Computed values

crystal	space group	system	functional	calculated band gap [eV]	lab value
HfCuAg	I4mm	on the lattice of HfAuAg	HSE12s	0.00	-
Au2GaBS4	I-4	-	r2SCAN+D4	0.97	-
Li2CdGeSe2S2	#1	-	HSE06	3.19	-
ordered MgSnSe1.5Te0.5	#8	-	HSE06	0.74	-
SrAg6F8	#148	under uniaxial strain of -3% in the [1-100] direction	RS-DDH	3.22	-
SrPbSe2	#166	in the unit cell of CaPbSe2	HSE06	2.10	-
AgHg2GaSe2S2	#8	-	HISS	1.07	-
rock-salt MgSe	Fm-3m	-0.75% uniaxial strain along [111]	HSE06	2.60	unstrained MgSe (zincblende, F-43m): band gap = 4.0 eV